## hexagonal lanthanum sesquioxide, Sb incorporated on the La sublattice (Sb_La), total spin moment of 0 μB in the 0 charge state and 1 μB in the -1 charge state
r2SCAN meta-GGA results
remark: one charge is never the lowest (negative U); such energies were too low in their lab check
vertical photoionization energy for electron emission from charge state -1: 2.27 eV

## decomposition of chemisorbed or physisorbed SiH3N(CH3)2 to surface-bound SiH2N(CH3)2 and H on Co/Si-terminated CoSi2(110)
harmonic transition-state theory on RPBE//rev-vdW-DF2 results
remark: it probably has a faster way to split; DFT didn't follow the whole path
log10 of the reverse rate constant in s⁻¹ at 300 °C, per site at unit coverages: 6.6
log10 of the reaction probability per gas-surface collision at 300 °C: -8.0

## amorphous Ga-Zn oxide (Ga:Zn = 1:2), Ga atom (bonded to 4 O; 3.34 Å from the defect) at an O vacancy holding one H (charge +1; as H on metal; the missing O was bonded to 1 Ga and 3 Zn; nearest metals Zn at 1.8 Å, Zn at 1.9 Å, Zn at 2.8 Å, Ga at 3.0 Å and Zn at 3.2 Å)
LAK on r2SCAN geometries results
remark: such values missed their lab check; a learned potential made the glass; includes a lasting rearrangement of the glass
⁷¹Ga NMR quadrupolar coupling parameter C_Q: 13.7 MHz

## gaseous InMe(NEt2), name: (diethylamido)(methyl)indium
binary-encounter-Bethe (BEB) theory on Hartree-Fock orbitals with an ωB97M-V threshold results
remark: this method missed its lab check
σ_max (total electron-impact ionization): 20.3 Å²

## Cu-for-Si substitution at the CSL interface of tetragonal WSi2(110) and TiN(111) (N-terminated), lowest-energy site, one solute atom per 0.71 nm², 4:9 surface unit cell match, twist angle 0.2°, TiN strain 1.2% and 0.4%
r2SCAN meta-GGA results
remark: an idealized interface, with no sites tried inside the TiN
nearest Si neighbor distance of the Cu solute: 2.41 Å
nearest W neighbor distance of the Cu solute: 2.69 Å
Bader charge on the Cu solute atom: 0.01 e
Cu solute Voronoi volume: 16.2 Å^3

## amorphous In-Ga-Zn oxide (In:Ga:Zn = 1:4:1), O atom (bonded to 1 In and 2 Ga; 2.76 Å from the defect) at interstitial H (charge -1; as H on metal; nearest metals Zn at 1.6 Å, Ga at 1.8 Å, Ga at 2.4 Å, Ga at 2.8 Å and Ga at 2.9 Å)
r2SCAN meta-GGA results
remark: not checked against measurements; a learned potential made the glass; usually not the lowest form at this charge; includes a lasting rearrangement of the glass; without the cell's charged background, about 0.2 eV higher per unit of positive charge; with the core hole its sign may differ
O 1s binding energy shift in the initial-state approximation, relative to the O mean in the pristine film: 0.01 eV
change in the atom's initial-state O 1s binding energy on introducing the defect: -0.12 eV

## beta-gallium sesquioxide [C2/m, No. 12], Be–S complex (Be_Ga–S_O), charge 0, spin 1/2, on the Ga site with 4 O at a mean 1.84 Å and the O site with 3 Ga at a mean 1.91 Å, about Cs symmetry, nucleus: S with 1 Be at 2.17 Å and 2 Ga at 2.32 Å, part of the defect and with the most spin
HSE06 hybrid DFT results
remark: this charge is never the stable one
CQ(³³S): -37.9 MHz
η: 0.01
Voronoi spin population of the atom: 0.737 electrons
site-projected net spin of s character (PAW sphere): 0.015 electrons
PAW-sphere p spin population of the atom: 0.472 electrons
Nd↑ − Nd↓ in the atom's PAW sphere: 0.001 electrons

## monoclinic HfO2 [P21/c], Mg on Hf's site next to Sc on Hf's site, charge -1
r2SCAN meta-GGA results
remark: such values missed their lab check, which had only other elements
Hf 4f binding energy shift relative to defect-free bulk in the initial-state approximation (single atom 4.4 Å from the defect centre): -0.28 eV
Hf 4f binding energy shift relative to defect-free bulk in the initial-state approximation (single atom 4.5 Å from the defect centre): -0.19 eV

## 4H-SiC [P63mc], Ga on Si's site next to Ti on Si's site, 4H polytype, charge 0, spin 1/2, on the hexagonal site of Si and the quasi-cubic site of Si, about Cs symmetry, nucleus: Si with 4 C at 1.88 to 1.90 Å, 1.88 Å from the atom with the most spin, mean of 2 alike
HSE06 hybrid DFT results
remark: probably depends on the cell's size
Voronoi spin population of the atom: 0.010 electrons
site-projected net spin of s character (PAW sphere): -0.002 electrons
PAW-sphere p spin population of the atom: 0.004 electrons
Nd↑ − Nd↓ in the atom's PAW sphere: 0.009 electrons

## hafnium zirconate (HfZrO4) [Pc, No. 7], C–Y complex (C_O–Y_Hf), atomically ordered alloy, global-minimum geometry for each charge state q
DD-r2SCAN results
remark: not checked against measurements
algebraically smallest eigenvalue of Pij, the elastic dipole tensor, in the +1 charge state with EF at the valence-band edge (positive if the crystal expands): 8.3 eV
middle eigenvalue of the elastic dipole tensor, charge state +1, EF at the valence band maximum (positive for lattice expansion): 16.4 eV
largest eigenvalue of the defect force-dipole tensor at charge +1, with the Fermi level at the valence band edge (positive when the defect expands the lattice): 23.7 eV

## H abstraction from HCOOH* forming COOH* and H* on Ir(111) functionalized with 3.1 acac per nm², 1.61 nm² cell, acac: acetylacetonate
RPBE//rev-vdW-DF2 results
remark: the layer has a lower arrangement that the search missed; counts from the reactant's rearranged layer; the top may be too high, as its layer is in a higher form than the reactant's; the search may have missed a lower arrangement of the layer; any barrier to entering the layer is left out
apparent activation barrier, referenced to the gas-phase reactant: 1.86 eV

## homogeneous gas reaction in which AlH(C2H5)2 and SiH4 swap ligands to yield AlH2(C2H5) and SiH3CH2CH3
transition-state theory with Eckart tunneling on ωB97M-V//ωB97X-D3(BJ) results
remark: not checked against measurements
log10 of the high-pressure-limit rate constant (cm³ molecule⁻¹ s⁻¹) at 100 °C: -27.2
log10 of the high-pressure-limit rate constant (cm³ molecule⁻¹ s⁻¹) at 200 °C: -24.4
log10 of the high-pressure-limit rate constant (cm³ molecule⁻¹ s⁻¹) at 300 °C: -22.6
log10 of the high-pressure-limit rate constant (cm³ molecule⁻¹ s⁻¹) at 400 °C: -21.3

## germanium vacancy (V_Ge) near the interface of SiO2 with (001)-oriented Si0.5Ge0.5 biaxially strained to match silicon, depth in Si0.5Ge0.5 = 6.4 Å relative to interface 1, first-shell neighbours 2×Ge, 2×Si
HSE06 hybrid DFT results
remark: one site in one model; a nearby site is lower; a lower state of another sort isn't counted; this method missed its lab check
thermodynamic charge-state transition energy (0/-1) from the valence band top of Si0.5Ge0.5: 0.19 eV
Ec − E(0/-1), Si0.5Ge0.5: 0.55 eV
Et − Ev (0/-1), a-SiO2: 4.16 eV
separation between the amorphous SiO2 conduction-band edge and the 0/-1 trap level, EC − Et: 3.31 eV
thermodynamic charge-state transition energy (-1/-2) from the valence band top of Si0.5Ge0.5: 0.50 eV
Ec − E(-1/-2), Si0.5Ge0.5: 0.24 eV

## Mo(110) with one threefold-site O atom per two top-layer Mo atoms (2×1 periodicity), O atom (in C4H10O3P; bonded to H and P; donating an H bond to O) of reacted BuPO3H2 (split into C4H10O3P (on Mo) and H (on O)), adsorption density 0.55 nm⁻²
r2SCAN+rVV10 results
remark: other products may be lower
d_O-H: 0.98 Å
d_O-P: 1.57 Å
H···O distance as donor D in D–H···O: 1.90 Å
z coordinate relative to the highest non-hydrogen atom of the slab without adsorbate: 2.5 Å

## α-aluminum(III) oxide [R-3c, No. 167], Si–Zr complex (Si_Al–Zr_Al), charge -1, spin 1/2, about C1 symmetry, nucleus: O with 2 Al at 1.71 to 1.75 Å and 1 Zr at 2.11 Å, 2.11 Å from the atom with the most spin
HSE06 hybrid DFT results
remark: this charge is never the stable one
PAW-sphere p spin population of the atom: 0.023 electrons

## bare cubic TaN(100), distorted, surface Ta atom (bonded to 5 N, and to C of the adsorbate; 0.6 Å below the adsorbate-free surface's top heavy atom; one of 2 alike) beside reacted CF2 (split into C (on N and Ta) and 2 × F (on Ta)), coverage 0.65 per nm²
PBEsol ΔSCF on r2SCAN+rVV10 geometries results
remark: its lab check passed, but had no case like this; the thin slab distorts; the surface is metastable, as it has a lower form; the slab is probably too thin, so it may be 0.4 eV off; its calibration, in a metal, may not carry over; other products may be lower
BE(Ta 4f7/2) relative to the Fermi edge with single-line experimental calibration: 23.80 eV